[DD-r2SCAN] anatase TiO2 (I41/amd, #141), Al substitutional on Ti (AlTi), total magnetization (μB): 1 for q = 0, 0 for q = -1 (remark: the same atoms are lower as another defect; such barriers missed their lab check, and real ones can be far lower): classical electron capture barrier at charge 0 from the configuration coordinate diagram = 0.34 eV